With PBEsol, we obtain for Fe/H/Si(100)-(2×1) (single Fe adatom, one H per dimer atom) (remark: the same calculation in r2SCAN+rVV10 missed its lab check on metal adatoms; the adatom is metastable, as it's lower once it enters or rearranges the surface; it lies within the top layers, so is no ordinary adatom) an adatom adsorption energy, E_ads = E(slab+atom) − E(slab) − E(atom) of -4.102 eV. With B3LYP-D4/C-PCM, we obtain for the second transition state in the aqueous cleavage of the Si-Si bond of SiF3-SiH2F (a cluster model of silicon) by OH⁻ (3 further explicit waters, etchant at 1 mol/L, associative path; at this point: Si-Si breaks) a distance between the central Si and the leaving Si of 3.271 Å and an imaginary frequency magnitude of 140 cm^-1. With r2SCAN, we obtain for S at the Σ9 (114)[1-10] symmetric tilt grain boundary in bcc W (one solute atom per 0.85 nm²) (remark: this method missed its lab check) a lowest segregation energy, referenced to a substitutional site in bulk W (negative values favour segregation) of -3.71 eV. Calculations on a free-standing 1.1 nm thick (100) film of CuAl2 (space group I4/mcm) (11 atomic layers, both faces Al-terminated and cut 1.09 Å above the next Al layer, with 3.5 Cl atoms/nm² adsorbed in an ordered layer on the top face, 300 K, current along [010]) with r2SCAN (remark: not checked against measurements; partly reconstructed from the ideal cut) yield a ballistic electrical conductance per unit width with a rigid -0.2 eV shift of the Fermi level of 9.51 G₀/nm, a ballistic electrical conductance per unit width with a rigid -0.1 eV shift of the Fermi level of 10.1 G₀/nm, a ballistic electrical conductance per unit width with a rigid +0.1 eV shift of the Fermi level of 9.25 G₀/nm and a ballistic electrical conductance per unit width with a rigid +0.2 eV shift of the Fermi level of 9.67 G₀/nm.